crystal; symmetry; case; theory; remark; result
gas-phase reaction Mo(iBu)Cl5 → MoCl5 + iBu; -; -; ωB97M-V//PBE0-D3(BJ); unsure, as CCSD(T) disagrees; "bond dissociation enthalpy at 298 K 54.0 kJ/mol; Gibbs energy of reaction at 298 K and 1 bar -8 kJ/mol; Gibbs energy of reaction at 500 K and 1 bar -51 kJ/mol; Gibbs energy of reaction at 700 K and 1 bar -93 kJ/mol"
CrBa3N3; P63/m, no. 176; cell and coordinates from the r²SCAN meta-GGA; r2SCAN meta-GGA; the structure isn't fully relaxed; "ballistic conductance per area (across the (0001) plane) 0.129 ×10¹⁵ S/m²; ballistic conductance per area (across the (10-10) plane) 0.0152 ×10¹⁵ S/m²; ballistic conductance per area (across the (11-20) plane) 0.0150 ×10¹⁵ S/m²; ballistic conductance per area (across the (10-11) plane) 0.103 ×10¹⁵ S/m²"
hawleyite (CdS); -; interstitial H; r2SCAN meta-GGA; -; "Bader charge of the H atom (defect charge +1) 0.02 e; Bader charge of the H atom (defect charge -1) -0.50 e"
clean InP (110) facet; -; "reaction Mg(C5H5)2(g) → MgC5H5* + C5H5* (dissociative adsorption; MgC5H5 goes to the In atom and C5H5 to the P atom) at two top atoms that surface each other across a trough (bare In and bare P), 1.47 nm² surface cell"; r2SCAN+rVV10; -; "Mg-In distance in the product between the atoms that were meant to bond 3.34 Å; length of the new C-P bond in the product 1.99 Å"
LuPdIn; P-62m; -; RPBE; not checked against measurements; "squared Drude plasma energy (along a) 10.2 eV²; squared Drude plasma energy (along c) 25.6 eV²"
amorphous SiO2 with 4.1 OH per 100 Å² of surface; -; "reaction O-H* + Zr(NMe2)4 → O-Zr(NMe2)3* + HNMe2 (Zr(NMe2)4 = tetrakis(dimethylamido)zirconium) at a full inhibitor layer of (dimethylamino)trimethylsilane (bound by SiMe3(NMe2) + H* → SiC3H9* + C2H7N; 2.8 per nm²), less one molecule per cell,, 1.45 nm² supercell"; rev-vdW-DF2//r2SCAN+rVV10; "not checked against measurements; from a constrained structure, not a true saddle; one patch of a glass that a learned potential made; the slab has a lower form"; "transition-state energy (relative to the separated reactants) -0.36 eV; activation barrier (from the adsorbed state) 0.33 eV"
HF2⁻ attack on the germanium model cluster GeH(GeH3)F-H in water with cleavage of the Ge–H bond; -; explicit solvation by 3 extra waters, 1 molar etchant, direct channel, not via an adduct; PBE0-D3(BJ)/SMD//B3LYP-D4; "this method missed its lab check; the change with temperature is unreliable; ωB97M-V's barriers for Ge and SiGe are far above those from measured etch rates"; log10 of the Eyring rate per bond in s⁻¹ (80 °C, 1 mol/L of etchant) -6.9
Rh(211) bearing an EtCp adlayer; -; surface cell area 1.78 nm²; rev-vdW-DF2; not checked against measurements; "mean formation energy per adsorbate (0.6 per nm², against CH4(g) and H2(g)) 4.42 eV; mean formation energy per adsorbate (1.1 per nm², against CH4(g) and H2(g)) 4.44 eV; mean formation energy per adsorbate (1.7 per nm², against CH4(g) and H2(g)) 4.52 eV; mean formation energy per adsorbate (2.2 per nm², against CH4(g) and H2(g)) 4.58 eV; mean formation energy per adsorbate (2.8 per nm², against CH4(g) and H2(g)) 4.96 eV; mean formation energy per adsorbate (3.4 per nm², against CH4(g) and H2(g)) 5.36 eV"
amorphous multicomponent oxide with In, Ga and Zn cations in a mole ratio of 1:2:1; -; "O atom (bonded to 3 Ga; 2.72 Å from the defect) at interstitial H (charge -1; as a hydroxyl; nearest metals Ga at 2.3 Å, Zn at 2.3 Å, In at 2.6 Å, Ga at 2.8 Å and Ga at 3.0 Å)"; r2SCAN meta-GGA; "such values missed their lab check; a learned potential made the glass; it may ionize in a larger cell; metals trap two of the electrons, and in HSE06 such forms are almost never as stable as charge +1"; "quadrupole coupling C_Q of ¹⁷O 5.92 MHz; field-gradient asymmetry η 0.26"
the reaction Mo(NH2)I* → Mo(NH)I* + H* on Mo/N-terminated β-Mo2N(001); -; -; harmonic transition-state theory on optB88-vdW//rev-vdW-DF2; "the same calculation in rev-vdW-DF2 missed its lab check on barriers; the program warned about an electronic state"; "log10 of the forward rate constant in s⁻¹ (200 °C) 1.4; log10 of the forward rate constant in s⁻¹ (300 °C) 3.5; log10 of the forward rate constant in s⁻¹ (400 °C) 5.0; log10 of the backward rate constant in s⁻¹ (300 °C, per site at unit coverages) 1.8"
4H-SiC; -; interstitial N next to substitutional P on the C site, lowest-energy configuration for each charge state; r2SCAN meta-GGA; "the pair may not be bound; not checked against measurements"; "relaxation volume (charge +2, Fermi level at the valence band top) 18.6 Å³; relaxation volume (charge +2, Fermi level at the conduction band bottom) 19.4 Å³; slope of the formation energy with tensile biaxial strain in the (001) plane (charge +2, Fermi level at the valence band top) -747 meV/%; slope of the formation energy with tensile strain under uniaxial stress along [100] (charge +2, Fermi level at the valence band top, minimum over orientations) -358 meV/%; slope of the formation energy with tensile strain under uniaxial stress along [100] (charge +2, Fermi level at the valence band top, maximum over orientations) -198 meV/%"
the Σ57 (445)[1-10] symmetric tilt grain boundary in fcc Al; -; -; LAK + Landauer transport; the same calculation in r2SCAN missed its lab check; "specific resistance 0.297 fΩ m²; mean electron reflection probability 28.9 %; Landauer conductance per area 0.9736 ×10¹⁵ S/m²"
t-phase Hf0.5Zr0.5O2 (P42/nmc) with 9.38% Mg (cation-site basis) and 4.69% compensating O vacancies (O-site basis); -; fully relaxed Zr15Hf14Mg3O61 supercell, one special quasi-random structure; HSE06 hybrid DFT; not checked against measurements; "shortest edge of the pseudocubic cell 5.064 Å; middle edge of the pseudocubic cell 5.065 Å; longest edge of the pseudocubic cell 5.121 Å"
a free-standing (110) film of 8 cation layers cut from anatase (I41/amd) TiO2; -; bare; HSE06 on r2SCAN+rVV10 geometries; not checked against measurements; "surface energy (mean of both faces) 1.21 J/m²; magnitude of the difference between its faces' vacuum levels 0.01 eV"
OH⁻ + GeF(OH)2 fragmentation channel in DEA to gaseous GeF(OH)3; -; -; ωB97M-V//ωB97X-D3(BJ); not checked against measurements; thermochemical threshold energy at 0 K 2.68 eV
bare Si(100), with buckled dimers (p(2×2)); -; one impact of a neutral 25 eV He atom, incident along the normal, on a line that passes 1.79 Å from Si at the top and 0.84 Å from Si 1.4 Å below the top, slab at 0 K; r2SCAN molecular dynamics; "not checked against measurements; a longer run might end differently; one trajectory, not a mean"; "relaxed depth of the He that stays (below the host's highest atom, negative above it) 2.0 Å; distance from the He that stays to the nearest Si atom (after relaxing) 1.83 Å; number of the slab's bonds left broken (between the atoms that remain, after relaxing) 0.00"
Sc+V co-substituted ZrO2 with the tetragonal P42/nmc structure (cation-site fractions: 9.38% Sc, 9.38% V); -; fully relaxed Zr26Sc3V3O64 supercell, one special quasi-random structure; HSE06 hybrid DFT; "not checked against measurements; the tetragonal cell is distorted, and is tetragonal only on average; the cell is held, and may deform if free"; mean optical permittivity 4.77
SiBrI3 → SiI3 + Br (gas phase); -; -; r2SCAN-D4//ωB97X-D3(BJ); not checked against measurements; bond dissociation energy at 0 K 3.46 eV
the gas-phase dissociative electron attachment e⁻ + SiMe(OH)2 → SiMe(OH)⁻ + OH; -; -; PBE0-D3(BJ)//ωB97X-D3(BJ); not checked against measurements; thermochemical threshold energy at 0 K 3.81 eV
monolayer GaSe on a polar monolayer of α-In2Se3-type Ga2Se3; -; 1×1 on 1×1 cells, the polar layer strained to fit, the polar layer's dipole away from GaSe, which lies on its sixfold side; rev-vdW-DF2 with spin-orbit coupling; not checked against measurements; "valence band maximum relative to the vacuum above (at 0.21 of the way from Γ to K) -5.799 eV; share of the valence band maximum on layer 1 from the bottom 26 %; share of the valence band maximum on layer 2 from the bottom 74 %; conduction band minimum relative to the vacuum above (at Γ) -5.008 eV; share of the conduction band minimum on layer 1 from the bottom 87 %; share of the conduction band minimum on layer 2 from the bottom 13 %"
single gas-phase pair of neutral Ne atoms; -; zero of energy at infinitely separated atoms, lowest electronic state obtained; scalar-relativistic ωB97M-V; the same calculation in r2SCAN missed its lab check on noble gases' repulsion below 80 eV; "interaction energy (0.1 Å apart) 7649.0 eV; interaction energy (0.125 Å apart) 5367.0 eV; interaction energy (0.15 Å apart) 3961.0 eV; interaction energy (0.2 Å apart) 2396.3 eV; interaction energy (0.25 Å apart) 1570.4 eV; interaction energy (0.3 Å apart) 1061.6 eV"
gaseous GeCl3; -; name: trichlorogermyl radical; ωB97M-V without VV10//ωB97X-D3(BJ); -; dipole moment 1.25 D
Sn-doped m-HfO2 (space group P21/c), 6.25 cat.% Sn, with uncompensated O vacancies at 1.56% of O sites; -; fully relaxed Hf30Sn2O63 supercell, one special quasi-random structure; r2SCAN+rVV10; not checked against measurements; energy relative to the polar Pca21 phase -32.2 meV per formula unit
the reaction IrO(acac)* → IrO* + acac* on Ir(111); -; acac: acetylacetonate; rev-vdW-DF2; this method puts whole depositions too far uphill; reaction energy (each species adsorbed separately) -0.57 eV